First-principles data

Compound	System	Theory	Remark	d(F–Hf) [Å]
fluorinated (-111) face of monoclinic-phase HfO2 carrying 18.3 fluorine atoms per square nanometer	surface F atom (bonded to Hf; 0.5 Å below the adsorbate-free surface's top heavy atom) beside intact adsorbed SiHMe3, coverage 0.76 per nm²	r2SCAN+rVV10	the surface is metastable, as it has a lower form; a bond of the surface opens	1.92